hexagonal TeZn [P6₃mc] by r2SCAN+rVV10 => electrons per atom (filled shells, Zn 3d) 10, band centre from the valence band top (filled shells, Zn 3d) -6.95 eV, electrons per atom (filled shells, Te 5s) 1.9, band centre from the valence band top (filled shells, Te 5s) -11.23 eV, electrons per atom (filled shells, Te 5p) 5.1, band centre from the valence band top (filled shells, Te 5p) -2.50 eV